At the RPBE on rescaled rev-vdW-DF2 geometries level, the Mo_Ni defect 0.5 Å beneath the Ni/Si-terminated (111) surface of NiSi (crystal axes b, a, c in order of increasing length) (remark: the same calculation in rev-vdW-DF2 missed its lab check on pure metals) shows an E_f(Mo_Ni) vs. solid Mo and FM bulk Ni of 1.55 eV and an energy of segregation from the corresponding site 4.0 Å deep to this site (negative if favorable) of 0.26 eV.

According to r²SCAN+rVV10 on rescaled rev-vdW-DF2 geometries, Ni_Ti in TiSi₂(111) (C54 phase, Si-terminated, site depth 1.8 Å) (a < b < c setting) (remark: the same calculation in rev-vdW-DF2 missed its lab check on pure metals; the clean surface is partly reconstructed) has a Ni-for-Ti replacement energy (reference states: ferromagnetic solid for Ni, elemental solid for Ti) of 1.86 eV and an energy of segregation from the corresponding site 4.7 Å deep to this site (negative if favorable) of -0.38 eV.

At the r²SCAN+rVV10 on rescaled rev-vdW-DF2 geometries level, one Si dopant at a first-layer Mo lattice site of the Mo(100) slab (remark: the same calculation in rev-vdW-DF2 missed its lab check on pure metals) shows an energy to replace one molybdenum atom with silicon using the elemental solids as reservoirs of -1.69 eV and an energy of segregation from the corresponding site 4.6 Å deep to this site (negative if favorable) of -1.59 eV.

At the r²SCAN+rVV10 on rescaled rev-vdW-DF2 geometries level, Al in place of one Si atom 4.5 Å below the Mo/Si-terminated tetragonal MoSi2(110) surface (remark: the same calculation in rev-vdW-DF2 missed its lab check on pure metals) shows an energy to replace one silicon atom with aluminum using the elemental solids as reservoirs of 0.15 eV.